DFT results

HSE06 run on TiMg (space group P4/nmm, #129) (remark: doubtful) finished: mean magnitude of the group velocity on the Fermi surface = 4.517 10⁵ m/s
r2SCAN run on LiCu3 (space group Pm-3m), +1.2% shear strain between [110] and [001] (remark: doubtful) finished: mean magnitude of the group velocity on the Fermi surface = 7.720 10⁵ m/s
PBEsol run on Sc2RuPd (space group P4/mmm, #123) finished: mean magnitude of the group velocity on the Fermi surface = 4.955 10⁵ m/s, Voigt–Reuss–Hill shear modulus = 62.61 GPa, Young's modulus (Voigt–Reuss–Hill average) = 163.7 GPa, single-crystal elastic constant C11 = 245.5 GPa, single-crystal elastic constant C12 = 92.45 GPa, single-crystal elastic constant C13 = 92.44 GPa
r2SCAN+SOC run on Ba2SrNa (space group Cmm2, #35), in the Ba2SrCa lattice (remark: doubtful) finished: mean magnitude of the group velocity on the Fermi surface = 2.950 10⁵ m/s
r2SCAN-L run on Ca3Mg (space group Pm-3m) (remark: doubtful) finished: mean magnitude of the group velocity on the Fermi surface = 3.536 10⁵ m/s
vdW-DF3-opt2 run on AgCu (space group Pm-3m, #221) (remark: doubtful) finished: mean magnitude of the group velocity on the Fermi surface = 10.52 10⁵ m/s
PBEsol run on Mg3Ca (space group Pm-3m) (remark: doubtful) finished: mean magnitude of the group velocity on the Fermi surface = 7.207 10⁵ m/s
WC run on IrAu3 (space group Pm-3m), on the lattice of IrPd3 finished: mean magnitude of the group velocity on the Fermi surface = 4.401 10⁵ m/s
rVV10 run on Se (space group C2/m, #12), 4 GPa (remark: doubtful) finished: mean magnitude of the group velocity on the Fermi surface = 6.017 10⁵ m/s
r2SCAN run on TiC (space group P-6m2, #187) (remark: doubtful) finished: mean magnitude of the group velocity on the Fermi surface = 2.520 10⁵ m/s
HSE06 run on NbW2Mo (space group F-43m, #216) finished: mean magnitude of the group velocity on the Fermi surface = 9.187 10⁵ m/s, Voigt–Reuss–Hill shear modulus = 128.6 GPa, Young's modulus (Voigt–Reuss–Hill average) = 334.7 GPa, single-crystal elastic constant C11 = 512.5 GPa, single-crystal elastic constant C12 = 165.9 GPa, single-crystal elastic constant C44 = 105.1 GPa
HISS run on B2 TiIr (remark: doubtful) finished: mean magnitude of the group velocity on the Fermi surface = 3.176 10⁵ m/s